Computed values

the reaction Ru(C2H5)Cp(CO)2* + O* → Ru(CH3CH)Cp(CO)2* + OH* on Ru(0001) precovered with 7.5 O per nm², 1.59 nm² cell / RPBE//rev-vdW-DF2 (remark: an adsorbed state may be short-lived) / Ea relative to separately adsorbed reactants: 1.36 eV
reaction Ir(cod)(Cp)* + O* → Ir(cod)* + cyclo[CH(O)CHCHCHCH]* on Ir(211), cod: 1,5-cyclooctadiene / RPBE//rev-vdW-DF2 (remark: the path may rise further; a much lower path may exist; only an estimate, as no saddle converged) / Ea relative to separately adsorbed reactants: 1.00 eV
N(CH3)2(a) + HCOOH(a) → HN(CH3)2(a) + HCOO(a) on a Mo(321) surface / r²SCAN+rVV10//rev-vdW-DF2 (remark: the same calculation in rev-vdW-DF2 missed its lab check) / Ea relative to separately adsorbed reactants: 0.99 eV